Calculated properties

Formula, Symmetry, System, Theory, Remark, Result
isolated slab with 6 metal-atom layers built from bulk P42/nmc ZrO₂ in the (001) orientation, -, "Miller indices referred to a 3.6 × 3.6 × 5.2 Å cell, 2 HCl adsorbed per 26 Å² surface cell on each side", HSE06 on r2SCAN+rVV10 geometries, not checked against measurements; sensitive to the arrangement of H; the k-mesh can miss a band edge, "average ionization potential of the two surfaces 8.74 eV; depth of the conduction band minimum below the vacuum level, averaged over both faces 4.19 eV; calculated energy gap (counting any surface states) 4.55 eV"
clean W(110) vs. a-Si₃N₄ bearing 4.3 NH₂/nm² and 4.3 NH/nm², -, "initial uptake of tetrakis(dimethylamido)hafnium after the inhibitor (dimethylamino)trimethylsilane (100 Pa; a layer with a one-molecule gap in each cell wherever it stays), precursor supplied at 10 Pa", transition-state theory on r2SCAN+rVV10 (no better than guessing on published processes), "this method missed its lab check on sticking probabilities; first steps on ideal surfaces, not a film's selectivity; one patch of a glass that a learned potential made; the slab has a lower form; this approach missed its lab check on selectivity; uptake on W(110) may be too high", log10(R_W(110)/R_Si₃N₄) for uptake at 150 °C 0.8; log10(R_W(110)/R_Si₃N₄) for uptake at 250 °C 2.3; log10(R_W(110)/R_Si₃N₄) for uptake at 350 °C 3.5
HfO₂, "Pca2₁, No. 29", "substitutional As impurity at the O site, 4a site, nearest neighbours 3 Hf + 1 O, d_avg = 2.21 Å", DFT-r2SCAN, -, "number of unpaired spins in charge state +5 0.0; number of unpaired spins in charge state +3 0.0; number of unpaired spins in charge state +1 0.0; number of unpaired spins in charge state 0 1; number of unpaired spins in charge state -1 0.0; As site-projected magnetic moment inside the PAW augmentation sphere, defect charge 0 0.36 μ_B"
B_i in amorphous W₂N, -, "initially placed in the largest voids and relaxed, averaged over sites", RPBE on r2SCAN geometries, not checked against measurements; a learned potential made the glass; the glass settled further at some sites, dissolution energy relative to bulk B 0.29 eV
aqueous half-reaction [Cu(CH3S)(H2O)4]⁺ + e⁻ ⇌ [Cu(CH3S)(H2O)2] + 2 H2O, -, "ligand, in any protonation state: methanethiolate", r2SCAN-D4/SMD//B3LYP-D4 with no outer waters and a literature proton hydration energy, the same calculation in ωB97M-V/SMD missed its lab check; the method's mean absolute error on like measurements is 0.26 V, standard reduction potential vs. SHE 0.27 V
bare α-Al2O3(0001), -, "surface Al atom (bonded to 3 O, and to C of the adsorbate; 0.6 Å above the adsorbate-free surface's top heavy atom) beside reacted AlHMe2 (split into CH3Al (on O), H (on Al) and CH3 (on Al)), coverage 0.73 per nm²", r2SCAN ΔSCF on r2SCAN+rVV10 geometries, "its lab check passed, but had no case like this; other products may be lower", aluminum 2p3/2 core-electron binding energy shift (ΔCEBE) from the same level in the substrate -1.14 eV; initial-state Al 2p3/2 chemical shift referenced to the substrate signal -1.44 eV; ΔBE_final(Al 2p3/2) vs. substrate peak 0.30 eV
amorphous InGaZnO4 (cooled at 270 K/ps), -, "O atom (neighbours Ga at 1.82 Å (which has 4 O), Ga at 1.88 Å (4 O), In at 2.28 Å (6 O); 2.59 Å from the defect) at an O vacancy (charge 0; the missing O was bonded to 2 In and 1 Ga; nearest metals In at 1.7 Å, In at 2.1 Å, Ga at 2.4 Å, Ga at 3.1 Å and Ga at 3.4 Å)", HSE06 ΔSCF on r2SCAN geometries, not checked against measurements; a learned potential made the glass; the structure isn't a minimum in HSE06, ΔBE(O 1s) relative to the O mean in the defect-free film 0.70 eV
amorphous SiO2 with 4.1 OH per nm², -, "band of the symmetric Si-O stretch of O bonded to C and Si (mixed with the skeletal bend at Si bonded to C and three O; Si-C stretch of CH2 bonded to C and Si; one mode per cell) at the reacting site after the step O-H* + Si(nPr)(OMe)3 → O-Si(nPr)(OMe)2* + MeOH, 1.5 nm² cell", rev-vdW-DF2, "one small patch, and a learned potential made the glass; the product may have lower forms", mean length of the bonds involved in the stretch 1.655 angstrom